With the study of adsorption in HSE06 (starting from r2SCAN's structures), we obtain for a Pt₈Si₃S(001) slab (#129) an E_ads(H) from HSE06 of -0.48 eV, an E_ads(S) from HSE06 of 0.15 eV and an E_ads(H) − E_ads(S) (HSE06) of -0.63 eV.
With r2SCAN meta-GGA, we obtain for Mg2B2O5 (P21/c) a bulk modulus K of 130 GPa.